Computed values

PBEsol run on α-FeSi2, Na replacing Fe (NaFe), Na doping level: 12.5% finished: density of states N(E) averaged over approximately EF ± 0.4 eV = 0.422 states/eV per atom, spin polarization near EF = 4.98 %, cell spin magnetic moment = 0.540 Bohr magnetons, max. atomic spin moment ms = 0.109 Bohr magnetons